1. Sn3Ge7 [Cm, No. 8]: LDA average DOS within approximately ±0.4 eV of the Fermi level 0.115 states/eV per atom
2. ZrHfCo4Si4 [Cmmm, No. 65], germanium substituting for silicon (Ge_{Si}) (site 1 of 2), x_Ge = 25%: LDA average DOS within approximately ±0.4 eV of the Fermi level 0.633 states/eV per atom
3. SnTiSe4 [P-3m1, No. 164], neutral selenium vacancy defect (Vac_{Se}) (next to 3 Ti), 24-atom simulation cell: PBE+D3(BJ) average DOS within approximately ±0.4 eV of the Fermi level 0.386 states/eV per atom
4. AgRbCs2F6 [Fm-3m, No. 225]: GGA-PBE (remark: doubtful: the average over energy may be far from the value at the Fermi level itself, and can even change the other way) average DOS within approximately ±0.4 eV of the Fermi level 0.549 states/eV per atom
5. CoTiGe2Si2 [R3m, No. 160], neutral silicon vacancy defect (Vac_{Si}) (10-fold site), 24-atom simulation cell: MS2 average DOS within approximately ±0.4 eV of the Fermi level 0.406 states/eV per atom
6. GaAlAsBi [R3m, No. 160], lead substituting for gallium (Pb_{Ga}), site fraction 1/7: LDA average DOS within approximately ±0.4 eV of the Fermi level 0.143 states/eV per atom
7. InGaP2 [C2/m, No. 12]: r²SCAN average DOS within approximately ±0.4 eV of the Fermi level 0.435 states/eV per atom
8. HgIn2 [I4/mmm], Cd substituting for In, 25% Cd: r2SCAN+rVV10 average DOS within approximately ±0.4 eV of the Fermi level 0.372 states/eV per atom
9. TaZr3C4 [Pm-3m, No. 221]: revTPSS average DOS within approximately ±0.4 eV of the Fermi level 0.215 states/eV per atom
10. Ta3HfSe8 [Pmmm, No. 47]: LDA average DOS within approximately ±0.4 eV of the Fermi level 0.480 states/eV per atom
11. Ni3IrGeSi3 [Pm, No. 6], antimony substituting for silicon (Sb_{Si}) (next to 2 Ge, 1 Ir and 5 Ni), x_Sb = 16.7%: LDA average DOS within approximately ±0.4 eV of the Fermi level 0.320 states/eV per atom
12. rocksalt hafnium(III) nitride [Fm-3m, No. 225], neutral nitrogen vacancy defect (Vac_{N}), 32-atom simulation cell: GGA-PBEsol average DOS within approximately ±0.4 eV of the Fermi level 0.327 states/eV per atom
13. SnIn2Au2Sb [Pmm2, No. 25], zinc substituting for indium (Zn_{In}) (site 1 of 4), site fraction 1/8: GGA-PBEsol average DOS within approximately ±0.4 eV of the Fermi level 0.380 states/eV per atom
14. B1 lutetium monoselenide, zirconium substituting for lutetium (Zr_{Lu}), site fraction 1/16: GGA-PBE average DOS within approximately ±0.4 eV of the Fermi level 0.519 states/eV per atom
15. B1 zirconium(III) nitride, neutral zirconium vacancy defect (Vac_{Zr}), 32-atom simulation cell: LDA average DOS within approximately ±0.4 eV of the Fermi level 0.325 states/eV per atom
16. TiHfN2 [P2/m, No. 10], neutral nitrogen vacancy defect (Vac_{N}) (site 2 of 4), 24-atom simulation cell: GGA-PBEsol average DOS within approximately ±0.4 eV of the Fermi level 0.381 states/eV per atom